r²SCAN gives Al,P-codoped polar orthorhombic Hf0.5Zr0.5O2 (Pca2₁) with 3.12% Al and 3.12% P on the cation sites (zero stress, one Hf15Zr15AlPO64 special quasirandom structure (SQS)) (remark: not checked against measurements; uncertain, as one strain is very soft) a K_VRH of 180 GPa and a Hill shear modulus, GH of 86 GPa.
HSE gives Sr,Ta-codoped polar orthorhombic Hf0.5Zr0.5O2 (Pca2₁) with 3.12% Sr and 6.25% Ta on the cation sites (zero stress, one Zr15Hf14Ta2SrO64 special quasirandom structure (SQS)) (remark: not checked against measurements) a K_VRH of 204 GPa and a Hill shear modulus, GH of 109 GPa.
HSE gives polar orthorhombic (Pca21) HfO2 with Al on 6.25% of the cation sites and W on 3.12% of the cation sites (stress-free, one quasi-random Hf29Al2WO64 cell) (remark: not checked against measurements; uncertain, as one strain is very soft) a K_VRH of 162 GPa and a Hill shear modulus, GH of 89 GPa.
r2SCAN+rVV10 predicts that (La, W) co-doped monoclinic HfO2 (P21/c) with 6.25% La and 3.12% W on the cation sites (zero stress, one Hf29La2WO64 special quasirandom structure (SQS)) (remark: not checked against measurements) has a K_VRH of 161 GPa and a Hill shear modulus, GH of 91 GPa.
r²SCAN gives Ca,W-codoped polar orthorhombic HfO2 (Pca2₁) with 6.25% Ca and 6.25% W on the cation sites (zero stress, one Hf28Ca2W2O64 special quasirandom structure (SQS)) (remark: not checked against measurements) a K_VRH of 197 GPa and a Hill shear modulus, GH of 107 GPa.
GGA-PBEsol predicts that Hf0.5Zr0.5O2 (polar orthorhombic, No. 29) doped with La on 6.25% of cation sites and H on 3.12% of anion sites (zero stress, one Hf15Zr15La2O62H2 special quasirandom structure (SQS)) (remark: not checked against measurements) has a K_VRH of 201 GPa and a Hill shear modulus, GH of 100 GPa.
DFT-LDA predicts that Y,V-codoped polar orthorhombic Hf0.5Zr0.5O2 (Pca2₁) with 9.38% Y and 9.38% V on the cation sites (zero stress, one Hf13Zr13Y3V3O64 special quasirandom structure (SQS)) (remark: not checked against measurements; uncertain, as one strain is very soft) has a K_VRH of 195 GPa and a Hill shear modulus, GH of 78 GPa.
r2SCAN+rVV10 predicts that silver-doped tetragonal Hf0.5Zr0.5O2 (space group P42/nmc) with Ag on 6.25% of its cation sites and compensating vacancies on 4.69% of its O sites (zero stress, one Hf15Zr15Ag2O61 special quasirandom structure (SQS)) (remark: not checked against measurements; the tetragonal cell is distorted, and is tetragonal only on average) has a K_VRH of 192 GPa and a Hill shear modulus, GH of 70 GPa.
r2SCAN+rVV10 gives tetragonal (P42/nmc) ZrO2 with Pr on 18.8% of the cation sites and compensating vacancies on 4.69% of the O sites (stress-free, one quasi-random Zr26Pr6O61 cell) (remark: not checked against measurements; the tetragonal cell is distorted, and is tetragonal only on average; nearer to cubic than to tetragonal) a K_VRH of 191 GPa and a Hill shear modulus, GH of 79 GPa.
r2SCAN+rVV10 predicts that gallium-doped tetragonal Hf0.25Zr0.75O2 (space group P42/nmc) with Ga on 6.25% of its cation sites and compensating vacancies on 1.56% of its O sites (zero stress, one Zr23Hf7Ga2O63 special quasirandom structure (SQS)) (remark: not checked against measurements) has a K_VRH of 188 GPa and a Hill shear modulus, GH of 66 GPa.
r2SCAN+rVV10 predicts that Hf0.5Zr0.5O2 (polar orthorhombic, No. 29) doped with Y on 12.5% of cation sites and F on 6.25% of anion sites (zero stress, one Hf14Zr14Y4O60F4 special quasirandom structure (SQS)) (remark: not checked against measurements) has a K_VRH of 208 GPa and a Hill shear modulus, GH of 104 GPa.
r2SCAN+rVV10 gives Hf0.5Zr0.5O2:Ho (Pca2₁, 18.8% cation-site substitution, 4.69% of O sites vacant for charge balance) (zero stress, one Hf13Zr13Ho6O61 special quasirandom structure (SQS)) (remark: not checked against measurements; the polar phase is strongly distorted; a more distorted form of the stress-free polar phase is lower) a K_VRH of 191 GPa and a Hill shear modulus, GH of 78 GPa.
r2SCAN+rVV10 predicts that cation-anion co-doped m-ZrO2 (P21/c), Y on 6.25% of cation sites, Cl on 3.12% of anion sites (zero stress, one Zr30Y2O62Cl2 special quasirandom structure (SQS)) (remark: not checked against measurements) has a K_VRH of 165 GPa and a Hill shear modulus, GH of 91 GPa.
DFT-LDA gives ZrO2:Tm (Pca2₁, 6.25% cation-site substitution, 1.56% of O sites vacant for charge balance) (zero stress, one Zr30Tm2O63 special quasirandom structure (SQS)) (remark: not checked against measurements) a K_VRH of 222 GPa and a Hill shear modulus, GH of 101 GPa.
DFT-LDA gives polar orthorhombic (Pca21) HfO2 with Si on 6.25% of the cation sites and Ti on 6.25% of the cation sites (stress-free, one quasi-random Hf28Si2Ti2O64 cell) (remark: not checked against measurements; the polar phase is strongly distorted; uncertain, as one strain is very soft) a K_VRH of 160 GPa and a Hill shear modulus, GH of 71 GPa.
GGA-PBEsol gives polar orthorhombic (Pca21) Hf0.75Zr0.25O2 with Ca on 3.12% of the cation sites and compensating vacancies on 1.56% of the O sites (stress-free, one quasi-random Hf23Zr8CaO63 cell) (remark: not checked against measurements) a K_VRH of 212 GPa and a Hill shear modulus, GH of 104 GPa.